Calculated properties

vdW-DF-cx gives AlNiPdTi (F-43m, #216) a near-Fermi-level density of states (DOS, window half-width ≈ 0.2 eV) of 0.852 states/eV per atom and an average Fermi velocity of 3.128 10⁵ m/s.
HSE06 predicts that SnGaPt4 (P4/mmm, #123) has a near-Fermi-level density of states (DOS, window half-width ≈ 0.2 eV) of 0.288 states/eV per atom.
BEEF-vdW gives the (101) surface of ZrPd5Zn4 (P4/mmm) (11.8 Å film) (remark: doubtful) a near-Fermi-level density of states (DOS, window half-width ≈ 0.2 eV) of 0.470 states/eV per atom.
r2SCAN+SOC gives the (100) BiHfMg surface (P4/nmm, #129) (4.3 Å thick film) a near-Fermi-level density of states (DOS, window half-width ≈ 0.2 eV) of 1.212 states/eV per atom.
optB88-vdW gives Rh3Ru (Pm-3m, #221) a near-Fermi-level density of states (DOS, window half-width ≈ 0.2 eV) of 1.164 states/eV per atom and an average Fermi velocity of 5.177 10⁵ m/s.
r2SCAN gives a film, in (100) orientation, of PdTa8 (approximately 10 Å thick) a near-Fermi-level density of states (DOS, window half-width ≈ 0.2 eV) of 0.965 states/eV per atom.
r2SCAN predicts that the (100) Pb3Au surface (I-42m, #121) (9.0 Å thick film) has a near-Fermi-level density of states (DOS, window half-width ≈ 0.2 eV) of 0.496 states/eV per atom.
r2SCAN predicts that Y2TeS (R3m) has a near-Fermi-level density of states (DOS, window half-width ≈ 0.2 eV) of 0.175 states/eV per atom and an average Fermi velocity of 3.237 10⁵ m/s.